Relaxed structures from a DFT study of Ta at the coincidence interface of Ir(111) with β-Si3N4(0001)

They can include metastable forms and reference structures, such as a clean host or a free molecule. Learned potentials proposed many of the starting structures, and made any amorphous part.

A periodic cell (Ir124N96Si72Ta), relaxed in r2SCAN with the first 67 atoms held:
293
Lattice="13.5935 0 0 -6.7967 11.7723 0 -0.6622 -0.2067 22.9038" pbc="T T T"
Ir -0.175 1.789 1.442
Ir 5.171 1.795 1.435
Ir 10.735 1.868 1.389
Ir 0.954 4.197 1.37
Ir -2.969 6.338 1.383
Ir -3.002 11.196 1.44
Ir -0.253 11.193 1.434
Ir 9.219 4.051 1.47
Ir 7.773 6.46 1.53
Ir -0.32 6.565 1.455
Ir 2.485 6.605 1.521
Ir 5.256 11.116 1.526
Ir -1.621 4.132 1.635
Ir 3.691 4.161 1.587
Ir 6.486 4.155 1.584
Ir -4.312 8.729 1.578
Ir 1.13 8.877 1.57
Ir 3.842 8.855 1.643
Ir -5.702 11.151 1.582
Ir 2.544 11.29 1.57
Ir 2.469 1.737 1.694
Ir 7.839 1.787 1.68
Ir 5.148 6.513 1.658
Ir 6.515 8.815 1.656
Ir -1.596 8.893 1.679
Si 2.797 -0.15 20.997
N 4.523 0.003 20.964
N 11.264 1.145 21
N 2.027 1.412 20.97
N 6.979 1.462 20.963
Si 5.244 1.575 20.997
N 0.154 5.288 21.009
N 8.917 5.367 21.014
N -2.249 8.92 20.965
N 1.953 9.21 21.017
N 6.962 9.413 21.047
Si -1.275 10.36 20.984
Si -1.239 2.528 21.108
Si 9.57 3.732 21.108
N 4.636 4.958 21.062
Si -1.589 5.54 21.111
Si 5.614 6.447 21.135
Si 2.742 7.613 21.112
Si 5.185 9.518 21.121
N -2.284 3.933 21.216
N 4.514 7.858 21.194
N 8.872 -0.081 22.366
Si 10.645 0.282 22.378
Si 7.887 1.444 22.43
Si 1.595 2.211 22.436
N 4.719 2.359 22.413
N 2.426 3.825 22.381
Si 4.23 4.003 22.446
Si 1.222 5.179 22.379
Si 8.481 6.345 22.387
N 6.786 6.453 22.375
N 2.162 6.594 22.355
N -4.546 8.063 22.375
Si -2.733 8.147 22.429
Si -5.604 9.538 22.435
Si 1.342 10.043 22.408
N -0.333 10.408 22.403
N 4.593 10.528 22.363
N -4.419 10.777 22.409
N -0.151 2.511 22.5
N 9.013 2.805 22.5
N -2.12 6.487 22.5
Ir 11.986 1.025 3.635
Ir 1.077 5.69 3.634
Ir 9.283 5.682 3.642
Ir 3.867 0.971 3.738
Ir 6.5 0.973 3.739
Ir 5.151 3.341 3.747
Ir -4.326 10.391 3.739
Ir 1.115 10.441 3.741
Ir -1.614 10.47 3.73
Ir 1.072 0.991 3.797
Ir 9.286 1.032 3.808
Ir -0.252 3.341 3.786
Ir 2.433 3.34 3.832
Ir 7.914 3.362 3.784
Ir 10.631 3.36 3.81
Ir -1.606 5.694 3.785
Ir 3.778 5.71 3.784
Ir 6.531 5.675 3.781
Ir -2.961 8.029 3.801
Ir -0.244 8.045 3.771
Ir 7.911 8.03 3.762
Ir 2.443 8.075 3.77
Ir 5.172 8.064 3.826
Ir 6.556 10.419 3.809
Ir 3.842 10.451 3.759
Ir 2.466 0.214 5.945
Ir 7.916 0.222 5.935
Ir -4.35 7.264 5.936
Ir -2.979 9.626 5.945
Ir -0.253 9.632 5.947
Ir -0.265 0.194 6.024
Ir 5.186 0.218 5.979
Ir 10.632 0.206 5.968
Ir -1.61 2.537 5.978
Ir 1.089 2.547 6.014
Ir 3.821 2.553 5.977
Ir 6.557 2.563 5.973
Ir 9.274 2.579 6.003
Ir -2.98 4.928 5.98
Ir -0.233 4.91 5.97
Ir 2.462 4.926 5.975
Ir 5.159 4.897 5.974
Ir 7.895 4.931 5.982
Ir 6.54 7.24 5.976
Ir -1.596 7.254 5.953
Ir 1.137 7.272 5.973
Ir 3.814 7.278 6.014
Ir -5.689 9.626 5.983
Ir 2.472 9.635 5.974
Ir 5.194 9.627 6.022
Ir -0.234 6.484 8.135
Ir -1.614 8.816 8.111
Ir 1.108 8.837 8.14
Ir -2.958 11.183 8.116
Ir -0.174 11.248 8.14
Ir 2.486 1.743 8.228
Ir 5.2 1.778 8.176
Ir 7.931 1.784 8.194
Ir 10.658 1.782 8.222
Ir -1.594 4.134 8.157
Ir 1.106 4.137 8.207
Ir 3.81 4.13 8.18
Ir 6.555 4.129 8.184
Ir 9.276 4.143 8.211
Ir -3.021 6.521 8.182
Ir 5.175 6.468 8.194
Ir 7.916 6.487 8.189
Ir -4.317 8.828 8.179
Ir 3.815 8.83 8.199
Ir -5.706 11.201 8.238
Ir 2.498 11.197 8.159
Ir -0.262 1.747 8.262
Ir 2.434 6.483 8.341
Ir 6.529 8.859 8.266
Ir 5.182 11.152 8.328
Ir -1.654 5.817 10.241
Ir -1.462 10.4 10.175
Ir 9.316 0.984 10.335
Ir 2.475 3.342 10.346
Ir -0.268 8.02 10.287
Ir 7.972 8.033 10.323
Ir -4.302 10.417 10.345
Ir 3.933 0.901 10.382
Ir 6.723 0.977 10.445
Ir -0.233 3.262 10.42
Ir 5.219 3.28 10.4
Ir 7.965 3.352 10.417
Ir 10.69 3.427 10.415
Ir 6.552 5.696 10.393
Ir 5.102 7.993 10.357
Ir 1.156 10.382 10.355
Ir 11.944 0.912 10.509
Ir 1.164 1.044 10.503
Ir 3.81 5.539 10.473
Ir 9.236 5.751 10.5
Ir 0.981 5.624 10.593
Ir -2.917 8.203 10.59
Ta 6.669 10.358 10.595
Ir 2.332 8.002 10.657
Ir 3.827 10.341 10.697
N 2.148 9.66 11.977
Si 5.146 1.835 12.412
Si -1.452 10.393 12.441
N 4.308 0.197 12.483
N 11.544 1.085 12.536
N 1.701 1.25 12.499
N 6.782 1.348 12.501
Si -1.201 2.573 12.503
Si 9.357 3.765 12.458
N -2.416 3.871 12.506
N 0.127 5.432 12.528
N 8.979 5.423 12.533
Si -1.6 5.535 12.5
Si 5.767 6.303 12.469
Si 3.207 6.887 12.509
N 4.76 7.819 12.506
N -2.357 8.909 12.49
N 6.809 9.673 12.514
Si -4.221 11.546 12.454
N 4.239 5.395 12.642
Si 5.065 9.54 12.573
N 9.022 0.068 13.693
Si 1.519 10.228 13.653
N -0.272 10.334 13.75
Si 10.794 0.24 13.822
Si 7.917 1.437 13.779
Si 1.446 2.302 13.823
N 2.18 3.918 13.773
N -4.653 7.911 13.789
Si -2.881 8.041 13.843
Si -5.685 9.354 13.841
N 4.685 2.638 13.88
N 8.922 2.883 13.881
Si 3.891 4.19 13.889
Si 1.133 5.343 13.877
Si 8.354 6.27 13.867
N -2.139 6.431 13.903
N 2.222 6.745 13.912
N -4.589 10.698 13.921
N -0.258 2.616 13.954
N 6.605 6.326 13.954
N 4.572 10.356 13.995
N 1.962 9.312 15.149
N 4.498 0.025 15.214
Si -1.257 10.337 15.237
N 11.287 1.074 15.299
N 1.985 1.455 15.28
N 6.964 1.463 15.268
Si 5.206 1.668 15.267
Si -1.283 2.523 15.338
Si 9.496 3.757 15.302
N -2.334 3.944 15.295
N 4.467 5.006 15.335
N 0.157 5.402 15.328
N 8.814 5.387 15.32
Si -1.613 5.568 15.327
Si 5.533 6.416 15.339
Si 2.702 7.696 15.273
N 4.48 7.856 15.277
N -2.308 8.901 15.28
N 6.943 9.321 15.313
Si -4.074 11.61 15.293
Si 5.182 9.485 15.361
Si 1.507 10.164 16.642
N 9.019 0.014 16.673
Si 10.782 0.205 16.724
Si 7.973 1.452 16.692
Si 1.5 2.327 16.716
N 4.728 2.518 16.722
N 9.004 2.899 16.744
N 2.22 3.954 16.729
Si 1.176 5.396 16.736
Si 8.303 6.244 16.741
N 2.196 6.854 16.728
N -4.577 7.87 16.725
Si -2.81 8.055 16.72
Si -5.624 9.305 16.731
N -0.26 10.323 16.671
N -4.587 10.75 16.727
N -0.27 2.495 16.764
Si 3.986 4.133 16.756
N -2.08 6.435 16.767
N 6.531 6.413 16.767
N 4.71 10.356 16.785
N 4.503 0.013 18.118
N 1.994 1.453 18.148
N 6.996 1.465 18.14
Si 5.223 1.636 18.145
N -2.282 8.9 18.148
N 1.997 9.298 18.109
Si -1.248 10.349 18.122
N 11.303 1.057 18.163
Si -1.257 2.502 18.202
Si 9.528 3.753 18.188
N -2.3 3.938 18.216
N 4.515 4.984 18.193
N 0.19 5.401 18.175
N 8.79 5.367 18.172
Si -1.578 5.561 18.2
Si 5.546 6.433 18.212
Si 2.732 7.68 18.173
N 4.498 7.864 18.208
N 6.983 9.321 18.181
Si 5.213 9.486 18.212
Si -4.062 11.602 18.15
N 9.042 0.003 19.614
Si 10.805 0.199 19.593
Si 8.005 1.451 19.569
Si 1.514 2.322 19.585
N -0.258 2.486 19.639
N 4.74 2.499 19.585
N 9.033 2.901 19.634
N 2.247 3.947 19.646
Si 4.029 4.121 19.628
Si 1.195 5.382 19.598
Si 8.315 6.233 19.606
N -2.055 6.419 19.644
N 6.555 6.433 19.635
N 2.241 6.811 19.608
N -4.564 7.861 19.638
Si -2.791 8.036 19.581
Si -5.609 9.315 19.611
Si 1.515 10.144 19.567
N -0.244 10.334 19.553
N 4.717 10.351 19.634
N -4.559 10.74 19.582

A periodic cell (Ir124N96Si72Ta), relaxed in r2SCAN with the first 67 atoms held:
293
Lattice="13.5935 0 0 -6.7967 11.7723 0 -0.6622 -0.2067 22.9038" pbc="T T T"
Ir -0.175 1.789 1.442
Ir 5.171 1.795 1.435
Ir 10.735 1.868 1.389
Ir 0.954 4.197 1.37
Ir -2.969 6.338 1.383
Ir -3.002 11.196 1.44
Ir -0.253 11.193 1.434
Ir 9.219 4.051 1.47
Ir 7.773 6.46 1.53
Ir -0.32 6.565 1.455
Ir 2.485 6.605 1.521
Ir 5.256 11.116 1.526
Ir -1.621 4.132 1.635
Ir 3.691 4.161 1.587
Ir 6.486 4.155 1.584
Ir -4.312 8.729 1.578
Ir 1.13 8.877 1.57
Ir 3.842 8.855 1.643
Ir -5.702 11.151 1.582
Ir 2.544 11.29 1.57
Ir 2.469 1.737 1.694
Ir 7.839 1.787 1.68
Ir 5.148 6.513 1.658
Ir 6.515 8.815 1.656
Ir -1.596 8.893 1.679
Si 2.797 -0.15 20.997
N 4.523 0.003 20.964
N 11.264 1.145 21
N 2.027 1.412 20.97
N 6.979 1.462 20.963
Si 5.244 1.575 20.997
N 0.154 5.288 21.009
N 8.917 5.367 21.014
N -2.249 8.92 20.965
N 1.953 9.21 21.017
N 6.962 9.413 21.047
Si -1.275 10.36 20.984
Si -1.239 2.528 21.108
Si 9.57 3.732 21.108
N 4.636 4.958 21.062
Si -1.589 5.54 21.111
Si 5.614 6.447 21.135
Si 2.742 7.613 21.112
Si 5.185 9.518 21.121
N -2.284 3.933 21.216
N 4.514 7.858 21.194
N 8.872 -0.081 22.366
Si 10.645 0.282 22.378
Si 7.887 1.444 22.43
Si 1.595 2.211 22.436
N 4.719 2.359 22.413
N 2.426 3.825 22.381
Si 4.23 4.003 22.446
Si 1.222 5.179 22.379
Si 8.481 6.345 22.387
N 6.786 6.453 22.375
N 2.162 6.594 22.355
N -4.546 8.063 22.375
Si -2.733 8.147 22.429
Si -5.604 9.538 22.435
Si 1.342 10.043 22.408
N -0.333 10.408 22.403
N 4.593 10.528 22.363
N -4.419 10.777 22.409
N -0.151 2.511 22.5
N 9.013 2.805 22.5
N -2.12 6.487 22.5
Ir 11.98 1.031 3.635
Ir 1.071 5.693 3.633
Ir 3.861 0.973 3.743
Ir 6.493 0.973 3.742
Ir 5.144 3.346 3.747
Ir 9.273 5.689 3.652
Ir -4.333 10.395 3.741
Ir 1.106 10.447 3.736
Ir -1.627 10.468 3.738
Ir 1.071 0.993 3.801
Ir 9.276 1.037 3.81
Ir -0.262 3.346 3.789
Ir 2.425 3.343 3.832
Ir 7.9 3.37 3.788
Ir 10.619 3.367 3.808
Ir -1.617 5.696 3.783
Ir 3.771 5.711 3.781
Ir 6.527 5.684 3.786
Ir -2.973 8.036 3.804
Ir -0.256 8.047 3.775
Ir 7.906 8.032 3.765
Ir 2.432 8.078 3.77
Ir 5.168 8.063 3.827
Ir 6.552 10.425 3.801
Ir 3.84 10.457 3.763
Ir 7.901 0.225 5.936
Ir -1.606 7.269 5.946
Ir -0.266 9.634 5.946
Ir -0.284 0.21 6.014
Ir 2.434 0.213 5.976
Ir 5.165 0.219 5.992
Ir 10.63 0.21 5.984
Ir -1.632 2.553 5.979
Ir 1.077 2.559 6.011
Ir 3.808 2.559 5.98
Ir 6.544 2.569 5.973
Ir 9.259 2.577 5.987
Ir -2.999 4.937 5.989
Ir -0.249 4.921 5.971
Ir 2.448 4.935 5.971
Ir 5.15 4.905 5.972
Ir 7.881 4.943 5.998
Ir -4.37 7.269 5.952
Ir 1.122 7.28 5.971
Ir 3.792 7.285 6.001
Ir 6.512 7.277 5.989
Ir -5.7 9.627 5.98
Ir -2.995 9.626 5.958
Ir 2.453 9.642 5.969
Ir 5.173 9.639 6.015
Ir -0.252 6.499 8.136
Ir -1.626 8.834 8.125
Ir 1.091 8.842 8.142
Ir -2.985 11.18 8.134
Ir -0.188 11.255 8.136
Ir 2.47 1.755 8.232
Ir 5.19 1.786 8.178
Ir 7.917 1.803 8.189
Ir 10.639 1.807 8.224
Ir 3.797 4.141 8.181
Ir 6.537 4.135 8.182
Ir -1.612 4.159 8.16
Ir 1.091 4.153 8.202
Ir 9.258 4.183 8.248
Ir -3.031 6.534 8.161
Ir 5.154 6.475 8.174
Ir -4.356 8.824 8.232
Ir 3.794 8.837 8.191
Ir 6.507 8.845 8.218
Ir -5.718 11.219 8.218
Ir 2.477 11.211 8.151
Ir -0.277 1.765 8.256
Ir 2.421 6.489 8.343
Ir 7.906 6.519 8.259
Ir 5.169 11.173 8.319
Ir -1.683 5.829 10.249
Ir -1.472 10.432 10.178
Ir 9.289 1.006 10.328
Ir 2.449 3.33 10.333
Ir -0.291 8.034 10.29
Ir 5.074 7.984 10.327
Ir -4.354 10.457 10.345
Ir 3.919 0.912 10.398
Ir 6.704 0.962 10.442
Ir -0.247 3.277 10.415
Ir 5.21 3.287 10.414
Ir 7.932 3.363 10.417
Ir 10.675 3.439 10.422
Ir 6.511 5.668 10.36
Ir 1.165 10.383 10.354
Ir 11.897 0.929 10.486
Ir 1.165 1.058 10.5
Ir 3.781 5.553 10.494
Ir 7.845 8.133 10.501
Ir 6.562 10.464 10.512
Ir 0.988 5.623 10.57
Ir -2.947 8.225 10.57
Ta 9.194 5.857 10.652
Ir 2.313 7.995 10.669
Ir 3.794 10.346 10.671
N 2.169 9.655 11.967
Si 5.176 1.825 12.415
N 7.028 9.298 12.36
Si 5.261 9.513 12.44
Si -1.432 10.386 12.444
N 4.324 0.195 12.495
N 11.586 1.082 12.512
N 1.698 1.234 12.501
N 6.811 1.326 12.508
Si -1.165 2.566 12.498
Si 9.393 3.72 12.47
N -2.388 3.852 12.526
N 0.16 5.415 12.519
Si -1.564 5.514 12.498
Si 5.807 6.295 12.466
Si 3.243 6.897 12.513
N 4.801 7.811 12.468
N -2.339 8.902 12.489
Si -4.204 11.546 12.454
N 9.037 5.414 12.586
N 4.272 5.397 12.655
Si 1.551 10.213 13.644
N 9.079 0.04 13.687
N -0.241 10.322 13.749
Si 10.867 0.204 13.783
Si 7.953 1.404 13.783
Si 1.472 2.294 13.823
N 2.212 3.907 13.769
Si -5.576 9.278 13.819
N 4.718 2.63 13.882
N 8.941 2.864 13.893
Si 3.922 4.182 13.889
Si 1.164 5.333 13.871
Si 8.401 6.242 13.932
N -2.08 6.407 13.909
N 2.248 6.739 13.91
N -4.559 7.855 13.854
Si -2.806 8.013 13.853
N 4.767 10.348 13.879
N -4.567 10.682 13.911
N -0.229 2.612 13.954
N 6.651 6.302 13.955
N 2.011 9.309 15.142
N 4.523 0.011 15.213
Si -1.224 10.328 15.239
N 11.326 1.044 15.274
N 2.01 1.442 15.277
N 6.995 1.436 15.27
Si 5.235 1.654 15.266
Si -1.256 2.502 15.332
Si 9.526 3.731 15.321
N -2.308 3.923 15.303
N 4.495 4.996 15.337
N 0.19 5.385 15.326
Si -1.577 5.545 15.332
Si 5.566 6.401 15.335
Si 2.74 7.686 15.269
N 4.519 7.843 15.25
N -2.259 8.885 15.287
N 7.004 9.278 15.275
Si 5.249 9.466 15.3
Si -4.05 11.595 15.288
N 8.843 5.356 15.364
Si 1.537 10.155 16.638
N 9.049 0.001 16.67
Si 10.814 0.186 16.702
Si 7.997 1.432 16.699
Si 1.522 2.316 16.714
N 4.753 2.507 16.719
N 2.244 3.942 16.727
Si 1.203 5.386 16.736
N 2.223 6.847 16.725
N -4.547 7.854 16.742
Si -2.78 8.04 16.722
Si -5.594 9.286 16.72
N -0.23 10.315 16.673
N 4.749 10.336 16.732
N -4.564 10.737 16.722
N -0.248 2.481 16.761
N 9.029 2.876 16.757
Si 4.01 4.122 16.755
Si 8.327 6.231 16.767
N -2.054 6.419 16.765
N 6.555 6.403 16.772
N 4.519 0.004 18.116
N 11.324 1.041 18.149
N 2.01 1.445 18.149
N 7.011 1.452 18.141
Si 5.238 1.627 18.145
N -2.262 8.892 18.149
N 2.016 9.292 18.11
Si -1.229 10.341 18.121
Si -4.048 11.593 18.148
Si -1.242 2.489 18.197
Si 9.544 3.741 18.197
N -2.284 3.927 18.219
N 4.529 4.977 18.193
N 0.208 5.394 18.172
N 8.803 5.354 18.192
Si -1.561 5.55 18.202
Si 5.559 6.428 18.21
Si 2.748 7.674 18.172
N 4.512 7.857 18.198
N 6.999 9.313 18.165
Si 5.229 9.479 18.186
N 9.052 -0.001 19.613
Si 10.816 0.194 19.586
Si 8.012 1.444 19.573
Si 1.52 2.318 19.583
N -0.252 2.48 19.639
N 4.747 2.495 19.581
N 9.041 2.893 19.639
N 2.254 3.943 19.645
Si 4.036 4.117 19.626
Si 1.202 5.378 19.6
Si 8.319 6.231 19.613
N -2.047 6.415 19.641
N 6.56 6.432 19.637
N 2.25 6.807 19.608
N -4.559 7.859 19.641
Si -2.784 8.033 19.58
Si -5.605 9.312 19.608
Si 1.524 10.142 19.566
N -0.235 10.331 19.556
N 4.728 10.344 19.616
N -4.553 10.736 19.581

A periodic cell (Ir124N96Si72Ta), relaxed in r2SCAN with the first 67 atoms held:
293
Lattice="13.5935 0 0 -6.7967 11.7723 0 -0.6622 -0.2067 22.9038" pbc="T T T"
Ir -0.175 1.789 1.442
Ir 5.171 1.795 1.435
Ir 10.735 1.868 1.389
Ir 0.954 4.197 1.37
Ir -2.969 6.338 1.383
Ir -3.002 11.196 1.44
Ir -0.253 11.193 1.434
Ir 9.219 4.051 1.47
Ir 7.773 6.46 1.53
Ir -0.32 6.565 1.455
Ir 2.485 6.605 1.521
Ir 5.256 11.116 1.526
Ir -1.621 4.132 1.635
Ir 3.691 4.161 1.587
Ir 6.486 4.155 1.584
Ir -4.312 8.729 1.578
Ir 1.13 8.877 1.57
Ir 3.842 8.855 1.643
Ir -5.702 11.151 1.582
Ir 2.544 11.29 1.57
Ir 2.469 1.737 1.694
Ir 7.839 1.787 1.68
Ir 5.148 6.513 1.658
Ir 6.515 8.815 1.656
Ir -1.596 8.893 1.679
Si 2.797 -0.15 20.997
N 4.523 0.003 20.964
N 11.264 1.145 21
N 2.027 1.412 20.97
N 6.979 1.462 20.963
Si 5.244 1.575 20.997
N 0.154 5.288 21.009
N 8.917 5.367 21.014
N -2.249 8.92 20.965
N 1.953 9.21 21.017
N 6.962 9.413 21.047
Si -1.275 10.36 20.984
Si -1.239 2.528 21.108
Si 9.57 3.732 21.108
N 4.636 4.958 21.062
Si -1.589 5.54 21.111
Si 5.614 6.447 21.135
Si 2.742 7.613 21.112
Si 5.185 9.518 21.121
N -2.284 3.933 21.216
N 4.514 7.858 21.194
N 8.872 -0.081 22.366
Si 10.645 0.282 22.378
Si 7.887 1.444 22.43
Si 1.595 2.211 22.436
N 4.719 2.359 22.413
N 2.426 3.825 22.381
Si 4.23 4.003 22.446
Si 1.222 5.179 22.379
Si 8.481 6.345 22.387
N 6.786 6.453 22.375
N 2.162 6.594 22.355
N -4.546 8.063 22.375
Si -2.733 8.147 22.429
Si -5.604 9.538 22.435
Si 1.342 10.043 22.408
N -0.333 10.408 22.403
N 4.593 10.528 22.363
N -4.419 10.777 22.409
N -0.151 2.511 22.5
N 9.013 2.805 22.5
N -2.12 6.487 22.5
Ir 11.981 1.03 3.636
Ir 1.071 5.692 3.634
Ir 9.275 5.685 3.645
Ir 3.864 0.974 3.738
Ir 6.495 0.971 3.74
Ir 5.145 3.346 3.747
Ir -4.338 10.393 3.743
Ir 1.107 10.449 3.733
Ir -1.626 10.467 3.74
Ir 1.071 0.991 3.798
Ir 9.277 1.039 3.804
Ir -0.261 3.346 3.79
Ir 2.426 3.344 3.832
Ir 7.904 3.373 3.791
Ir 10.623 3.367 3.812
Ir -1.615 5.698 3.786
Ir 3.775 5.712 3.783
Ir 6.524 5.687 3.784
Ir -2.973 8.027 3.804
Ir -0.251 8.045 3.772
Ir 7.906 8.032 3.776
Ir 2.436 8.077 3.769
Ir 5.172 8.061 3.827
Ir 6.555 10.42 3.804
Ir 3.837 10.456 3.766
Ir 7.904 0.227 5.938
Ir -2.973 9.635 5.926
Ir -0.261 9.636 5.946
Ir -0.281 0.205 6.01
Ir 2.437 0.212 5.974
Ir 5.172 0.226 5.984
Ir 10.629 0.207 5.985
Ir -1.626 2.547 5.978
Ir 1.08 2.558 6.009
Ir 3.812 2.559 5.98
Ir 6.544 2.566 5.965
Ir 9.262 2.588 6.003
Ir -2.994 4.942 5.988
Ir -0.246 4.92 5.973
Ir 2.451 4.934 5.971
Ir 5.154 4.906 5.975
Ir 7.885 4.931 5.973
Ir -4.364 7.276 5.963
Ir -1.614 7.263 5.96
Ir 1.124 7.28 5.976
Ir 3.802 7.285 6.014
Ir 6.527 7.271 6.023
Ir -5.699 9.623 6
Ir 2.452 9.64 5.966
Ir 5.165 9.645 5.993
Ir -0.253 6.494 8.14
Ir -1.628 8.829 8.119
Ir 1.093 8.841 8.143
Ir -2.974 11.178 8.114
Ir 2.48 11.203 8.15
Ir -0.195 11.252 8.143
Ir 2.474 1.755 8.23
Ir 5.193 1.789 8.174
Ir 7.913 1.803 8.19
Ir 10.645 1.795 8.214
Ir 3.801 4.139 8.18
Ir 6.546 4.142 8.19
Ir -1.61 4.152 8.161
Ir 1.095 4.152 8.201
Ir 9.264 4.159 8.224
Ir -3.053 6.539 8.204
Ir 5.159 6.468 8.19
Ir 7.902 6.507 8.238
Ir 3.803 8.843 8.188
Ir -5.708 11.219 8.215
Ir -0.27 1.76 8.256
Ir 2.422 6.49 8.343
Ir -4.362 8.827 8.259
Ir 6.548 8.827 8.285
Ir 5.176 11.17 8.322
Ir -1.506 10.418 10.169
Ir 9.287 1.001 10.323
Ir 2.452 3.336 10.334
Ir -1.677 5.835 10.252
Ir -0.274 8.034 10.295
Ir 5.044 7.976 10.334
Ir -4.332 10.483 10.325
Ir 3.93 0.927 10.404
Ir 6.711 0.983 10.441
Ir -0.231 3.265 10.416
Ir 5.206 3.273 10.409
Ir 7.945 3.374 10.416
Ir 10.691 3.402 10.417
Ir 6.517 5.709 10.397
Ir 1.155 10.384 10.353
Ir 11.879 0.959 10.488
Ir 1.172 1.051 10.505
Ir 3.806 5.551 10.48
Ir 9.211 5.829 10.519
Ir 6.561 10.427 10.46
Ir 0.967 5.623 10.575
Ir -2.942 8.204 10.589
Ir 2.295 8 10.667
Ta 7.864 8.133 10.655
Ir 3.786 10.358 10.664
N 2.162 9.659 11.968
Si 5.176 1.828 12.419
N 7.019 9.233 12.386
Si 5.249 9.517 12.438
Si -1.431 10.38 12.436
N 4.327 0.193 12.498
N 11.579 1.091 12.514
N 1.696 1.227 12.506
N 6.811 1.335 12.507
Si -1.169 2.574 12.5
Si 9.381 3.747 12.453
N -2.393 3.86 12.507
N 0.149 5.414 12.522
N 8.993 5.401 12.539
Si -1.575 5.515 12.498
Si 5.775 6.312 12.484
Si 3.215 6.894 12.509
N 4.761 7.821 12.483
N -2.324 8.888 12.489
Si -4.203 11.542 12.456
N 4.252 5.399 12.651
Si 1.546 10.217 13.643
N 9.076 0.043 13.687
N -0.245 10.323 13.746
Si 10.861 0.209 13.783
Si 7.955 1.413 13.779
Si 1.466 2.292 13.824
N 2.203 3.905 13.77
N -4.577 7.851 13.803
Si -2.815 8.006 13.847
Si -5.591 9.281 13.846
N 4.712 2.632 13.884
N 8.95 2.865 13.88
Si 3.912 4.183 13.889
Si 1.154 5.329 13.874
Si 8.382 6.227 13.887
N -2.097 6.402 13.907
N 2.232 6.738 13.913
N 4.769 10.355 13.879
N -4.576 10.679 13.914
N -0.234 2.614 13.955
N 6.631 6.315 13.962
N 2.006 9.312 15.141
N 4.518 0.011 15.213
Si -1.231 10.327 15.234
N 11.322 1.045 15.276
N 2.004 1.441 15.28
N 6.992 1.441 15.266
Si 5.232 1.656 15.266
Si -1.261 2.502 15.333
Si 9.52 3.731 15.306
N -2.313 3.922 15.3
N 4.485 4.998 15.338
N 0.181 5.384 15.328
N 8.832 5.356 15.336
Si -1.586 5.542 15.332
Si 5.554 6.406 15.341
Si 2.73 7.687 15.269
N 4.508 7.848 15.256
N -2.272 8.883 15.28
N 6.995 9.279 15.29
Si 5.238 9.469 15.303
Si -4.056 11.596 15.291
Si 1.532 10.156 16.637
N 9.044 0.003 16.67
Si 10.809 0.189 16.704
Si 7.993 1.436 16.695
Si 1.517 2.316 16.715
N 4.749 2.508 16.72
N 9.025 2.88 16.749
N 2.238 3.943 16.728
Si 1.197 5.386 16.736
Si 8.321 6.229 16.748
N 2.215 6.848 16.725
N -4.553 7.853 16.725
Si -2.785 8.039 16.72
Si -5.599 9.287 16.728
N -0.236 10.313 16.669
N 4.743 10.339 16.735
N -4.568 10.737 16.725
N -0.253 2.481 16.762
Si 4.004 4.122 16.756
N -2.061 6.418 16.765
N 6.549 6.403 16.771
N 4.516 0.004 18.116
N 11.32 1.042 18.15
N 2.007 1.445 18.15
N 7.009 1.454 18.139
Si 5.236 1.628 18.145
N -2.267 8.891 18.146
N 2.012 9.293 18.108
Si -1.232 10.341 18.119
Si -1.245 2.49 18.198
Si 9.541 3.742 18.191
N -2.287 3.928 18.218
N 4.526 4.977 18.193
N 0.204 5.394 18.174
N 8.801 5.356 18.18
Si -1.565 5.55 18.201
Si 5.556 6.427 18.212
Si 2.744 7.675 18.172
N 4.51 7.857 18.198
N 6.996 9.313 18.17
Si 5.225 9.479 18.188
Si -4.05 11.594 18.15
N 9.05 -0.001 19.612
Si 10.814 0.194 19.586
Si 8.011 1.445 19.572
Si 1.519 2.319 19.584
N -0.253 2.481 19.639
N 4.746 2.495 19.582
N 9.039 2.895 19.636
N 2.253 3.943 19.645
Si 4.035 4.117 19.627
Si 1.201 5.379 19.6
Si 8.319 6.23 19.607
N -2.049 6.415 19.641
N 6.56 6.43 19.636
N 2.248 6.808 19.608
N -4.559 7.858 19.636
Si -2.785 8.033 19.579
Si -5.606 9.312 19.61
Si 1.522 10.142 19.566
N -0.237 10.33 19.554
N 4.726 10.345 19.617
N -4.554 10.736 19.582
